We ran DFT (r2SCAN) on a (321) slab of Ho3Co4Ga4 intermetallic in I-43m, no. 217 (no spin) and found that its surface energy γ is 1.68 J/m^2.